DFT results

orthorhombic KCuZrTe3 (Cmcm) / r2SCAN+rVV10 / volume 28.9 Å³/atom